With HSE06, we obtain for Mn3FeCl8 (space group C2/m) a maximum absolute local magnetic moment on Mn (atomic-sphere integration) of 4.50 μ_B and a maximum absolute local magnetic moment on Fe (atomic-sphere integration) of 3.64 μ_B.
With HSE06, we obtain for Li2AgPtCl8 (space group P-1) a maximum absolute local magnetic moment on Ag (atomic-sphere integration) of 0.38 μ_B and a maximum absolute local magnetic moment on Cl (atomic-sphere integration) of 0.11 μ_B.
Calculations on FeCuBr2Cl2 (space group No. 1) with HSE06 yield a maximum absolute local magnetic moment on Fe (atomic-sphere integration) of 3.88 μ_B, a maximum absolute local magnetic moment on Br (atomic-sphere integration) of 0.13 μ_B and a maximum absolute local magnetic moment on Cl (atomic-sphere integration) of 0.12 μ_B.
Calculations on TaMnRa2O6 (space group No. 139) with HSE06 yield a maximum absolute local magnetic moment on Mn (atomic-sphere integration) of 3.35 μ_B.
With HSE06, we obtain for Cu5Na2Si4O14 (space group No. 2) a maximum absolute local magnetic moment on Cu (atomic-sphere integration) of 0.76 μ_B.
With HSE06, we obtain for lutetium nickelate (LuNiO3) (space group No. 14) a maximum absolute local magnetic moment on Ni (atomic-sphere integration) of 1.57 μ_B. Measurements on it find an ordered moment of 1.4 μB (monoclinic P21/n, for Ni, larger-moment Ni site, charge-ordered).
With HSE06, we obtain for KU(BO3)2 (space group R-3) a maximum absolute local magnetic moment on U (atomic-sphere integration) of 0.89 μ_B.
With HSE06, we obtain for NiPO4 (space group Pna21) a maximum absolute local magnetic moment on Ni (atomic-sphere integration) of 2.08 μ_B and a maximum absolute local magnetic moment on O (atomic-sphere integration) of 0.14 μ_B.